DFT results

We ran PET-MAD corrected by r2SCAN on hafnium germanate in I4$_1$/a and found that its difference between the largest and the smallest expansion along the cell's axes, from 300 K to 1200 K, in dynamics under a potential corrected by DFT is 4.0 10⁻⁶/K and its size of the mean linear thermal expansion from 300 to 1200 K is 7.35 10⁻⁶/K.